crystal  space group  system  method  remark  result
rutile germanium dioxide  P42/mnm  ruthenium-on-germanium substitution (Ru_Ge), charge +1, spin 3/2, about D2h symmetry  HSE06  -  net spin on all the Ge atoms 0.04 electrons; net spin on all the O atoms 0.86 electrons; net spin on all the Ru atoms 2.10 electrons
cubic cobalt disilicide  Fm-3m  lanthanum-on-cobalt substitution (La_Co)  PBEsol on r2SCAN geometries  not checked against measurements  solution energy (against bulk La and bulk Co) 5.13 eV
O vacancy with 2 H added, near the interface between amorphous HfO2 and the amorphous SiO2 beneath it (model 2)  -  0.3 Å from interface 1 on the amorphous HfO2 side  r2SCAN  one site in one model; a metastable level in HSE06; includes a wider rearrangement of the stack; its depth differs with its charge; the same calculation in HSE06 missed its lab check  transition level above valence band of amorphous HfO2 (+2/+1) 3.71 eV
gaseous ZnF  -  name: zinc monofluoride  binary-encounter-Bethe (BEB) theory on Hartree-Fock orbitals with an ωB97M-V threshold  this method missed its lab check  peak total electron-impact ionization cross section 3.91 Å²
luzonite Ga3AlAs4  P-43m  silver-on-aluminum substitution (Ag_Al), alloy with ordered site occupancies  DD-RSH-CAM  -  distance from the Ag atom to its nearest neighbour, As (charge 0) 2.51 Å; displacement of the Ag atom from the lattice site (charge 0) 0.07 Å; distance from the Ag atom to its nearest neighbour, As (charge -1) 2.53 Å; displacement of the Ag atom from the lattice site (charge -1) 0.01 Å; distance from the Ag atom to its nearest neighbour, As (charge -2) 2.52 Å; displacement of the Ag atom from the lattice site (charge -2) 0.01 Å
the reactant complex of the gas-phase oxidative addition Ru(Me-amd)2(CO) + CH3CH2I → Ru(Me-amd)2(C2H5)I(CO)  -  singlet; Me-amd: N,N'-dimethylacetamidinate  PW6B95-D3(BJ)//ωB97X-D3(BJ)  not checked against measurements  enthalpy at 298 K relative to the separated reactants -66.8 kJ/mol
reaction AlCl3* → AlCl2* + Cl* on Al-terminated γ-TiAl(110) precovered with 19.0 Ti per nm²  -  supercell area of 1.37 nm²  rev-vdW-DF2  this method missed its lab check on clean surfaces' barriers; no saddle, as the path falls straight to the products; a reactant or product has no intact minimum; further bonds break past the saddle  energy of the proposed path's top relative to the gas-phase reactant -4.84 eV
c-boron nitride  -  manganese-on-boron substitution (Mn_B), charge +2, spin 1, about Td symmetry, nucleus: Mn with 4 N at 1.73 Å, part of the defect and with the most spin  r2SCAN on HSE06 geometries  transition-metal guests' couplings missed their lab check; the orbital term is left out, and may be large  isotropic ⁵⁵Mn hyperfine coupling a -33.4 MHz; axial ⁵⁵Mn hyperfine coupling b (A∥ = a + 2b) 0.00 MHz